Simulation summary

Calculations on the (0001) surface plane of magnesium boron nitride (Mg<sub>3</sub>BN<sub>3</sub>) [P6<sub>3</sub>/m] (film thickness 11.2 Å) with WC yield an electron affinity of 2.89 eV.
Calculations on Pd3Au7 [C2/m] with DFT-r2SCAN yield a formation energy of -0.10 eV per atom.
Calculations on Al<sub>3</sub>Ga<sub>2</sub>NP<sub>4</sub> [P1] with GFN1-xTB (tight binding) yield a shear modulus (Hill average) of 39.65 GPa, a Young's modulus (Hill average) of 100.6 GPa, a highest zone-centre vibration of the computed cell of 431.0 cm⁻¹, an energy of mixing from Al5NP4 and Ga5NP4 in the I-4 structure of -60.15 meV/atom, a Poisson's ratio (Hill average) of 0.269 and a Vickers hardness (empirical estimate) of 5.987 GPa.
With DFT-HSE06, we obtain for Nb4Ag3AuIn4 [Imm2] a density of states within about 0.4 eV of the Fermi level of 0.576 states/eV per atom and an energy of mixing from NbAuIn and NbAgIn in the P63/mmc structure of -1.595 meV/atom.
Calculations on Cs<sub>2</sub>PdTe<sub>2</sub> [Pbam] with vdW-DF3-opt1 yield a hole mass (harmonic mean over directions) of 1.796 m_e.
With optB88-vdW, we obtain for the (010) surface plane of Ag<sub>2</sub>Nb<sub>3</sub>Se<sub>6</sub>Te [Amm2] (film thickness 15.2 Å) a density of states within about 0.2 eV of the Fermi level of 0.229 states/eV per atom.
Calculations on PtCoNi<sub>2</sub>Si<sub>2</sub> [P4mm] with DFT-HSE06 yield a density of states within about 0.4 eV of the Fermi level of 0.401 states/eV per atom.
With DFT-PBEsol, we obtain for CuIn6Sb2 [P-62m] (remark: without LO-TO splitting) a highest zone-center phonon of 144 cm⁻¹.